{"compound": "Fe21Ga7O40", "space_group": "C2", "method": "r²SCAN+U", "formation energy [eV per atom]": -1.77}
{"compound": "dysprosium nickel platinum oxide DyNiPtO₄", "space_group": "P2", "method": "r²SCAN+U", "density [g/cm³]": 9.07, "energy above competing phases [meV/atom]": 334}
{"compound": "copper iron aluminum telluride Cu₂FeAlTe₄", "space_group": "P4̄m2", "method": "HSE06 hybrid DFT", "largest atomic moment [μB]": 3.70, "magnetisation [T]": 0.00}
{"compound": "copper tungsten rhenium oxide Cu₂WReO₆", "space_group": "R3̄", "method": "r²SCAN+U", "net magnetic moment [μB per atom]": 0.00}